Computed values

When n-type conduction in Tl4O3 (space group #11) is calculated with HSE06 with spin–orbit coupling, the maximum PF/τ at 300 K with a Seebeck coefficient of at least 100 μV/K in magnitude is 4.3 ×10¹⁰ W/(m K² s) and the maximum PF/τ at 600 K with a Seebeck coefficient of at least 100 μV/K in magnitude is 15 ×10¹⁰ W/(m K² s). When hole transport in SrCaMgP2 (space group #36) is calculated with r2SCAN with spin–orbit coupling, the maximum S²σ/τ at 300 K is 4.6 ×10¹⁰ W/(m K² s), the maximum S²σ/τ at 600 K is 16 ×10¹⁰ W/(m K² s) and the maximum S²σ/τ at 900 K is 28 ×10¹⁰ W/(m K² s). We ran r2SCAN with spin–orbit coupling on hole transport in InTe (space group #160) (remark: The undoped crystal's own electrons and holes change the coefficient by 10 μV/K or more up to 10¹⁸ per cm³ at 900 K, and the second set's often at heavier doping and lower temperature too. Those values hang on the gap, and on giving electrons and holes the same relaxation time. r2SCAN usually makes a gap too narrow. HSE06 gives these bands a gap of 0.90 eV) and found that its maximum S²σ/τ at 300 K is 3.3 ×10¹⁰ W/(m K² s), its maximum S²σ/τ at 600 K is 8.6 ×10¹⁰ W/(m K² s) and its maximum S²σ/τ at 900 K is 15 ×10¹⁰ W/(m K² s). When hole transport in Zn2Ge2As3P (space group #5) is calculated with HSE06 with spin–orbit coupling, the maximum PF/τ at 300 K with a Seebeck coefficient of at least 100 μV/K in magnitude is 7.2 ×10¹⁰ W/(m K² s) and the maximum PF/τ at 600 K with a Seebeck coefficient of at least 100 μV/K in magnitude is 29 ×10¹⁰ W/(m K² s). We ran r2SCAN with spin–orbit coupling on n-type conduction in BaSr3Ge2 (space group #26) (remark: The undoped crystal's own electrons and holes change the coefficient by 10 μV/K or more up to 10¹⁸ per cm³ at 600 K and up to 10¹⁹ at 900 K, and the second set's often at heavier doping and lower temperature too. Those values hang on the gap, and on giving electrons and holes the same relaxation time. r2SCAN usually makes a gap too narrow. HSE06 gives these bands a gap of 0.54 eV) and found that its maximum S²σ/τ at 300 K is 4.1 ×10¹⁰ W/(m K² s), its maximum S²σ/τ at 600 K is 12 ×10¹⁰ W/(m K² s) and its maximum S²σ/τ at 900 K is 18 ×10¹⁰ W/(m K² s). When hole transport in Na2OsO4 (space group #189) is calculated with r2SCAN with spin–orbit coupling (remark: The undoped crystal's own electrons and holes change the coefficient by 10 μV/K or more up to 10¹⁹ per cm³ at 600 K and up to 10²⁰ at 900 K, and the second set's often at heavier doping and lower temperature too. Those values hang on the gap, and on giving electrons and holes the same relaxation time. r2SCAN usually makes a gap too narrow. HSE06 gives these bands a gap of 1.79 eV), the maximum S²σ/τ at 300 K is 38 ×10¹⁰ W/(m K² s), the maximum S²σ/τ at 600 K is 71 ×10¹⁰ W/(m K² s) and the maximum S²σ/τ at 900 K is 90 ×10¹⁰ W/(m K² s). We ran HSE06 with spin–orbit coupling on hole transport in Se2S (space group #1) and found that its maximum S²σ/τ at 300 K is 13 ×10¹⁰ W/(m K² s), its maximum S²σ/τ at 600 K is 28 ×10¹⁰ W/(m K² s) and its maximum S²σ/τ at 900 K is 36 ×10¹⁰ W/(m K² s). We ran HSE06 with spin–orbit coupling on electrons in monoclinic Li2SnO3 (space group C2/c) and found that its maximum S²σ/τ at 300 K is 2.8 ×10¹⁰ W/(m K² s), its maximum S²σ/τ at 600 K is 7.7 ×10¹⁰ W/(m K² s) and its maximum S²σ/τ at 900 K is 14 ×10¹⁰ W/(m K² s). When n-type conduction in Rb3(CO3)F (space group #167) is calculated with r2SCAN with spin–orbit coupling, the maximum S²σ/τ at 300 K is 3.0 ×10¹⁰ W/(m K² s), the maximum S²σ/τ at 600 K is 8.4 ×10¹⁰ W/(m K² s) and the maximum S²σ/τ at 900 K is 15 ×10¹⁰ W/(m K² s). When n-type conduction in CuGe2P3 (space group #9) is calculated with HSE06 with spin–orbit coupling, the maximum S²σ/τ at 300 K is 9.5 ×10¹⁰ W/(m K² s), the maximum S²σ/τ at 600 K is 37 ×10¹⁰ W/(m K² s) and the maximum S²σ/τ at 900 K is 73 ×10¹⁰ W/(m K² s). We ran r2SCAN with spin–orbit coupling on electrons in CaTi2O5 (space group Pbam) and found that its maximum S²σ/τ at 300 K is 16 ×10¹⁰ W/(m K² s), its maximum S²σ/τ at 600 K is 24 ×10¹⁰ W/(m K² s) and its maximum S²σ/τ at 900 K is 27 ×10¹⁰ W/(m K² s). We ran r2SCAN with spin–orbit coupling on hole transport in Sr5Si3 (space group #140) (remark: The undoped crystal's own electrons and holes change the coefficient by 10 μV/K or more up to 10²¹ per cm³ at 300 K, up to 10²¹ at 600 K and up to 10²¹ at 900 K, and the second set's often at heavier doping and lower temperature too. Those values hang on the overlap, and on giving electrons and holes the same relaxation time. r2SCAN can close a real gap. HSE06 gives these bands no gap) and found that its maximum S²σ/τ at 300 K is 0.47 ×10¹⁰ W/(m K² s), its maximum S²σ/τ at 600 K is 0.69 ×10¹⁰ W/(m K² s) and its maximum S²σ/τ at 900 K is 0.40 ×10¹⁰ W/(m K² s). When n-type conduction in RbSrCl3 (space group #62) is calculated with HSE06 with spin–orbit coupling, the maximum S²σ/τ at 300 K is 2.6 ×10¹⁰ W/(m K² s), the maximum S²σ/τ at 600 K is 7.4 ×10¹⁰ W/(m K² s) and the maximum S²σ/τ at 900 K is 14 ×10¹⁰ W/(m K² s). When hole transport in KAgSe (space group #129) is calculated with HSE06 with spin–orbit coupling, the maximum PF/τ at 300 K with a Seebeck coefficient of at least 100 μV/K in magnitude is 6.9 ×10¹⁰ W/(m K² s). When hole transport in MgHgS2 (space group #115) is calculated with HSE06 with spin–orbit coupling, the maximum PF/τ at 300 K with a Seebeck coefficient of at least 100 μV/K in magnitude is 12 ×10¹⁰ W/(m K² s). We ran r2SCAN with spin–orbit coupling on n-type conduction in GaNbO4 (space group #82) and found that its maximum S²σ/τ at 300 K is 7.1 ×10¹⁰ W/(m K² s), its maximum S²σ/τ at 600 K is 15 ×10¹⁰ W/(m K² s) and its maximum S²σ/τ at 900 K is 18 ×10¹⁰ W/(m K² s). We ran r2SCAN with spin–orbit coupling on electrons in Li2UMo2O10 (space group P-1) (remark: The electrons are so heavy that they may hop rather than move in bands, which the calculation assumes) and found that its maximum S²σ/τ at 300 K is 1.1 ×10¹⁰ W/(m K² s), its maximum S²σ/τ at 600 K is 0.81 ×10¹⁰ W/(m K² s) and its maximum S²σ/τ at 900 K is 0.78 ×10¹⁰ W/(m K² s). We ran HSE06 with spin–orbit coupling on n-type conduction in KZnPO4 (space group #33) and found that its maximum S²σ/τ at 300 K is 2.9 ×10¹⁰ W/(m K² s), its maximum S²σ/τ at 600 K is 8.1 ×10¹⁰ W/(m K² s) and its maximum S²σ/τ at 900 K is 15 ×10¹⁰ W/(m K² s). When n-type conduction in Pd3S (space group #63) is calculated with HSE06 with spin–orbit coupling, the maximum S²σ/τ at 300 K is 2.5 ×10¹⁰ W/(m K² s), the maximum S²σ/τ at 600 K is 4.3 ×10¹⁰ W/(m K² s) and the maximum S²σ/τ at 900 K is 4.0 ×10¹⁰ W/(m K² s). When electrons in Ca3MgSe4 (space group P4/mmm) is calculated with r2SCAN with spin–orbit coupling, the maximum S²σ/τ at 300 K is 5.1 ×10¹⁰ W/(m K² s), the maximum S²σ/τ at 600 K is 17 ×10¹⁰ W/(m K² s) and the maximum S²σ/τ at 900 K is 33 ×10¹⁰ W/(m K² s). We ran HSE06 with spin–orbit coupling on n-type conduction in SrYGa3O7 (space group #35) and found that its maximum S²σ/τ at 300 K is 2.6 ×10¹⁰ W/(m K² s), its maximum S²σ/τ at 600 K is 7.1 ×10¹⁰ W/(m K² s) and its maximum S²σ/τ at 900 K is 13 ×10¹⁰ W/(m K² s). When n-type conduction in half-Heusler HoPtBi is calculated with r2SCAN with spin–orbit coupling (remark: The undoped crystal's own electrons and holes change the coefficient by 10 μV/K or more up to 10¹⁹ per cm³ at 300 K, up to 10²⁰ at 600 K and up to 10²⁰ at 900 K, and the second set's often at heavier doping and lower temperature too. Those values hang on the overlap, and on giving electrons and holes the same relaxation time. In the DFT code and without spin-orbit coupling, HSE06 gives these bands no gap), the maximum S²σ/τ at 300 K is 7.8 ×10¹⁰ W/(m K² s), the maximum S²σ/τ at 600 K is 30 ×10¹⁰ W/(m K² s) and the maximum S²σ/τ at 900 K is 65 ×10¹⁰ W/(m K² s). When n-type conduction in TmAuGe (space group #186) is calculated with r2SCAN with spin–orbit coupling (remark: The undoped crystal's own electrons and holes change the coefficient by 10 μV/K or more up to 10²¹ per cm³ at 300 K, up to 10²¹ at 600 K and up to 10²¹ at 900 K, and the second set's often at heavier doping and lower temperature too. Those values hang on the overlap, and on giving electrons and holes the same relaxation time. r2SCAN can close a real gap), the maximum S²σ/τ at 300 K is 25 ×10¹⁰ W/(m K² s), the maximum S²σ/τ at 600 K is 47 ×10¹⁰ W/(m K² s) and the maximum S²σ/τ at 900 K is 50 ×10¹⁰ W/(m K² s). We ran HSE06 with spin–orbit coupling on hole transport in Cd2SnGeP4 (space group #82) and found that its maximum PF/τ at 300 K with a Seebeck coefficient of at least 100 μV/K in magnitude is 11 ×10¹⁰ W/(m K² s).